First-principles data

1. V_N–2H complex near the interface of Si3N4 on the polar GaN faces, in the GaN, 1.4 Å away from interface 1 with Si3N4, gallium face (0001): HISS (remark: one site in one model; a metastable level in HSE06; its depth differs with its charge; the same calculation in HSE06 missed its lab check) trap energy ET − EV for the 0/-1 transition, with respect to the GaN valence band 3.75 eV
2. Al2O3/GaN(0001) interface with a nearby nitrogen vacancy, in the GaN, 0.9 Å away from interface 2 with Al2O3, nitrogen face (000-1): hybrid DFT (HSE06) (remark: one site in one model; a metastable level; this method missed its lab check) trap energy ET − EV for the +2/+1 transition, with respect to the GaN valence band 0.74 eV
3. Ga vacancy (V_Ga) near the heterojunction of pseudomorphic Al0.5Ga0.5N with GaN(0001), 4.2-Å depth in GaN relative to interface 2, (000-1) (N-polar) GaN face adjoining Al0.5Ga0.5N, bonded to 4 N atoms: hybrid DFT (HSE06) (remark: one site in one model; a metastable level; the defect moves or rebonds away from this site; this method missed its lab check) trap energy ET − EV for the +3/+2 transition, with respect to the GaN valence band 0.94 eV, thermodynamic transition level (+3/+2), energy below the conduction band edge of GaN 2.27 eV, trap energy ET − EV for the +3/+2 transition, with respect to the Al0.5Ga0.5N valence band 1.20 eV, thermodynamic transition level (+3/+2), energy below the conduction band edge of Al0.5Ga0.5N 2.95 eV
4. near-interface V_Ga for SiO2 on polar-face GaN, 6.0 Å into the GaN from interface 1 (Ga-face (0001) GaN against SiO2), site bonded to 4 N: TASK (remark: one site in one model; one charge is only metastable; the defect moves or rebonds away from this site; the same calculation in HSE06 missed its lab check) trap energy ET − EV for the +1/0 transition, with respect to the GaN valence band -0.66 eV
5. HfO2/GaN(0001) interface with a nearby oxygen vacancy, depth 2.1 Å in a-HfO2 from interface 2 with the N face (000-1) of GaN, site with 3 Hf neighbours: DFT (r2SCAN) (remark: one site in one model; a lower structure may be missing; the same calculation in HSE06 missed its lab check) trap energy ET − EV for the +2/+1 transition, with respect to the GaN valence band 1.91 eV
6. a Ga vacancy near the interface of pseudomorphic Al0.25Ga0.75N on GaN(0001), 1.0 Å into the GaN from interface 1, the Ga face, (0001), of GaN against Al0.25Ga0.75N, at a site bonded to 4 N: HISS (remark: one site in one model; the same calculation in HSE06 missed its lab check) trap energy ET − EV for the 0/-1 transition, with respect to the GaN valence band 1.73 eV, trap energy ET − EV for the -1/-2 transition, with respect to the GaN valence band 2.28 eV, trap energy ET − EV for the -2/-3 transition, with respect to the GaN valence band 2.70 eV
7. near-interface V_Ga at Al2SiO5/GaN(0001), 6.1 Å into the GaN from interface 1 (Ga-face (0001) GaN against Al2SiO5), site bonded to 4 N: DFT (r2SCAN) (remark: one site in one model; one charge is only metastable; the defect moves or rebonds away from this site; not converged with the cell's size; an unsure charge correction; the same calculation in HSE06 missed its lab check) trap energy ET − EV for the +4/+3 transition, with respect to the GaN valence band -0.27 eV